Within PET-OMAD-S (machine-learned potential), Ti2MoAl5 (#123) is found to have a bulk elastic modulus of 122 GPa.

Ba4SeO3 (#221) was studied in PBE, where its bulk elastic modulus equals 52 GPa.